At the hybrid DFT (HSE06) level, monoclinic Sn2Pd3Au2(100) (C2/m, #12) (9.0 Å thick film) shows an electron work function of 4.59 eV.